First-principles data

C15 TaCo2 [Fd-3m] was studied in DFT (r2SCAN), where its net magnetic moment μ equals 1.04 μB per atom.
Within DFT (r2SCAN), Hf2RhPt9 [P4/mmm, tetragonal] is found to have a volume of 15.8 A^3/atom.
Within DFT (r2SCAN), Li3MgHg2 [P-3m1] is found to have an interband part of Im ε(ω) at a photon energy of 0.5 eV of 51, an interband part of Im ε(ω) at a photon energy of 0.75 eV of 39, an interband part of Im ε(ω) at a photon energy of 1 eV of 39, an interband part of Im ε(ω) at a photon energy of 1.25 eV of 33, an interband part of Im ε(ω) at a photon energy of 1.5 eV of 23 and an interband part of Im ε(ω) at a photon energy of 2 eV of 14.
Within DFT (r2SCAN), CaMg7Zn5 [Imm2, orthorhombic] is found to have a Fermi-level DOS projected onto Ca 3d orbitals (per eV per Ca atom) of 0.73 and a Fermi-level DOS projected onto Zn 3d orbitals (per eV per Zn atom) of 0.005.
Within hybrid DFT (HSE06), CsLiCdP2O7 [Pmc21, orthorhombic] is found to have a theoretical E_gap of 5.63 eV.
FrBiMgTe3 [P21/m, monoclinic] was studied in r2SCAN+rVV10, where its mean net atomic charge of Fr from Bader analysis equals 0.79 e, its mean net atomic charge of Bi from Bader analysis equals 0.85 e, its mean net atomic charge of Mg from Bader analysis equals 1.59 e and its mean net atomic charge of Te from Bader analysis equals -1.08 e.
Within r2SCAN+rVV10, La6PtS5 [C2/m, monoclinic] is found to have a real part ε1 of the complex permittivity for 633 nm light of -3.1 and an ε″(633 nm) of 3.7.
Within DFT (r2SCAN), KHg(OCN)3 [Pnma] is found to have an electron DOS effective mass of 3.7 mₑ, an effective conduction band density of states (300 K) of 1.8e+20 cm^-3, an energy separation to the next conduction band of 0.00 eV, a mh of 5.1 mₑ, a valence band DOS mass of 9.8 mₑ and a Nv at room temperature of 7.7e+20 cm^-3.
Within DFT (r2SCAN), Ca4GaP [P4/mmm, tetragonal] is found to have a 4s orbital population per Ga atom (occupied states) of 1.6, an EF-referenced center of mass of the occupied Ga 4s partial DOS of -5.68 eV, a 4p orbital population per Ga atom (occupied states) of 4.1, an EF-referenced center of mass of the occupied Ga 4p partial DOS of -0.76 eV, a 3p orbital population per P atom (occupied states) of 5.0 and an EF-referenced center of mass of the occupied P 3p partial DOS of -2.79 eV.
Within DFT (r2SCAN), ThVO4Cl [C2/m, monoclinic] is found to have a ΔE_hull of 0.0 meV atom⁻¹, a cohesive energy of 6.45 eV atom⁻¹, a crystal density of 5.19 g/cm^3 and a formation energy with SOC of -3.130 eV atom⁻¹.
NaFe(PO4)F [Pbcn, orthorhombic] was studied in r2SCAN+U, where its mean net atomic charge of Na from Bader analysis equals 0.91 e, its mean net atomic charge of Fe from Bader analysis equals 2.05 e, its mean net atomic charge of P from Bader analysis equals 3.88 e, its mean net atomic charge of O from Bader analysis equals -1.52 e and its mean net atomic charge of F from Bader analysis equals -0.76 e.
Y6AlSb2 [P-62m, hexagonal] was studied in r2SCAN+rVV10, where its elastic stiffness constant C11 equals 115 GPa, its elastic stiffness constant C12 equals 44.6 GPa, its elastic stiffness constant C13 equals 41.9 GPa, its elastic stiffness constant C33 equals 88.1 GPa and its elastic stiffness constant C44 equals 42.8 GPa.
Within DFT (r2SCAN), RhPdAs [P4/nmm, tetragonal] is found to have an elastic stiffness constant C11 of 223 GPa, an elastic stiffness constant C12 of 131 GPa, an elastic stiffness constant C13 of 124 GPa, an elastic stiffness constant C33 of 305 GPa, an elastic stiffness constant C44 of 22.1 GPa and an elastic stiffness constant C66 of 81.8 GPa.
MgCu4Al8 [I4/mmm, tetragonal] was studied in DFT (r2SCAN), where its elastic stiffness constant C11 equals 180 GPa, its elastic stiffness constant C12 equals 80.7 GPa, its elastic stiffness constant C13 equals 61.6 GPa, its elastic stiffness constant C33 equals 200 GPa, its elastic stiffness constant C44 equals 53.8 GPa and its elastic stiffness constant C66 equals 65.0 GPa.
Within hybrid DFT (HSE06), Sr2MnTaO6 [I4/mmm] is found to have a largest sphere-integrated Mn moment magnitude of 3.28 μB.
Within r2SCAN+rVV10, Ba5Sb9 [Fdd2] is found to have a closest Sb–Sb contact distance of 2.80 Å and a shortest Ba–Sb bond length of 3.38 Å.